Relaxed structures from a DFT study of the aqueous cleavage of the Si-N bond of Si(NH2)2(OH)-NH2 (a cluster model of silicon nitride) by H2PO4⁻; 3 further explicit waters

They can include metastable forms and fragments. Learned potentials proposed many of the starting structures.

The reactants' complex (15 H, 3 N, 8 O, 1 P and 1 Si atoms, charge -1, singlet), relaxed in B3LYP-D4 in a continuum of water:
28
pbc="F F F"
N -1.889 -0.166 -0.019
Si -1.38 0.747 -1.361
N -2.679 1.272 -2.294
O -0.278 0.089 -2.35
N -0.426 2.117 -0.583
O 1.759 -0.936 -1.151
P 2.568 -0.121 -0.123
O 3.053 -1.168 1.023
O 1.672 0.916 0.581
O 3.84 0.466 -0.687
O 0.917 -2.294 2.299
O -0.182 -2.594 -0.218
O -0.09 0.282 2.469
H -1.515 0.017 0.915
H -2.848 -0.508 0.023
H -2.569 1.552 -3.266
H -3.538 1.628 -1.883
H 0.563 -0.294 -1.918
H -0.951 2.633 0.132
H -0.106 2.806 -1.274
H 2.3 -1.604 1.507
H 0.45 1.711 -0.119
H 0.46 -2.536 1.457
H 0.507 -1.431 2.536
H 0.585 -2.077 -0.581
H -0.881 -1.908 -0.158
H 0.051 0.851 3.24
H 0.608 0.548 1.804

The products' complex (15 H, 3 N, 8 O, 1 P and 1 Si atoms, charge -1, singlet), relaxed in B3LYP-D4 in a continuum of water:
28
pbc="F F F"
N 0.214 -0.389 2.615
Si -0.042 -0.745 0.929
N -0.064 -2.707 1.432
O -1.565 -1.046 0.286
N -0.394 -0.191 -3.029
O -0.432 2.789 -1.114
P 0.68 1.962 -0.46
O 1.416 1.081 -1.502
O 1.657 2.796 0.364
O -0.055 0.954 0.53
O 2.701 1.205 2.357
O 1.26 -1.168 -0.034
O -2.424 1.062 -1.452
H -1.759 1.805 -1.317
H 0.08 -1.095 3.336
H -0.152 -3.286 0.593
H -0.846 -2.954 2.045
H -1.932 -0.287 -0.212
H -0.349 0.034 -4.028
H 0.389 0.307 -2.49
H 1.962 0.575 2.509
H -0.131 0.51 2.946
H -0.316 -1.206 -2.91
H -1.297 0.14 -2.633
H 0.795 -3.004 1.904
H 1.518 -0.421 -0.63
H 2.356 1.8 1.642
H -3.268 1.479 -1.675

An intermediate (15 H, 3 N, 8 O, 1 P and 1 Si atoms, charge -1, singlet), relaxed in B3LYP-D4 in a continuum of water:
28
pbc="F F F"
N -0.031 -0.217 -3.091
Si 0.064 0.162 -1.416
N 1.467 0.875 -0.636
O -1.333 0.112 -0.478
N -0.561 2.038 -1.875
O 0.531 -3.913 -0.325
P 0.405 -2.504 0.169
O -0.882 -2.153 0.911
O 1.654 -2.252 1.153
O 0.588 -1.487 -1.015
O -1.813 1.83 1.629
O 1.564 0.257 2.095
O -0.968 -0.496 3.018
H -0.129 0.471 -3.831
H 0.313 -1.107 -3.438
H 1.712 1.84 -0.852
H 2.312 0.309 -0.702
H -1.375 -0.71 0.07
H -0.628 2.626 -1.039
H 0.051 2.529 -2.533
H -0.954 -1.181 2.293
H -1.496 2.024 -2.291
H 1.67 -1.333 1.552
H -1.66 1.32 0.799
H 0.67 0.161 2.49
H 1.424 0.619 1.176
H -1.604 1.164 2.312
H -0.994 -0.986 3.853

An intermediate (15 H, 3 N, 8 O, 1 P and 1 Si atoms, charge -1, singlet), relaxed in B3LYP-D4 in a continuum of water:
28
pbc="F F F"
N -1.192 -0.614 1.821
Si -0.742 0.312 0.402
N -1.88 1.84 1.099
O 0.517 1.396 0.571
N -1.669 0.369 -1.079
O 2.023 -2.346 0.977
P 1.764 -1.395 -0.299
O 2.589 -0.132 -0.155
O 2.028 -2.245 -1.513
O 0.238 -1.023 -0.227
O 1.155 -1.007 -3.839
O 1.199 -1.045 3.192
O 0.091 1.467 -2.97
H 0.317 -0.788 2.793
H -1.258 -1.62 1.671
H -1.813 2.658 0.487
H -1.56 2.148 2.022
H 1.389 0.999 0.323
H -1.727 -0.509 -1.592
H -0.554 1.155 -2.274
H 1.468 -1.453 -3.016
H -1.983 -0.316 2.389
H 0.769 1.952 -2.478
H -2.876 1.617 1.19
H 1.795 -1.891 1.836
H 1.681 -0.211 3.296
H -2.581 0.823 -1.091
H 0.809 -0.139 -3.535
